{"formula": "Mg2ZnCd2S2Te3", "sg": "Cm", "xc": "r2SCAN+D3(BJ)-ATM", "remark": "doubtful: it includes the strain energy of another functional's geometry", "energy of mixing from Mg2Cd3S2Te3 and Mg2Zn3S2Te3 in the Imm2 structure [meV/atom]": 6.879}